Calculated properties

We ran DFT (PBEsol) on h-BN-like GaN with 33.3% Y substitution on the cation sublattice, layers constrained to be planar (cell and ions relaxed to zero stress, single Ga32Y16N48 SQS cell) (remark: not checked against measurements) and found that its a-axis length is 3.541 Å and its cell length c is 4.769 Å.